Task: estimate the r2SCAN meta-GGA result for Sc2HfAu3 (space group Cmmm).
Answer: average Sc Bader charge 1.65 e, average Hf Bader charge 1.74 e and average Au Bader charge -1.68 e